Computed values

compound  case  functional  remark  phonon thermal conductivity at room temperature with defect-induced force-constant changes but no mass difference [W/(m·K)]
4H-SiC  Mn incorporated on the Si sublattice, 4H, Si(k) site, charge state -2, 5 unpaired electrons, free-carrier scattering neglected, defect concentration 1 × 10²⁰ cm⁻³, directionally averaged  r2SCAN + T-matrix and Boltzmann transport  this method missed its lab check on dopants that give free carriers; the defect's scattering is probably a little low; leaves out scattering by the defect's spin or reorientation  271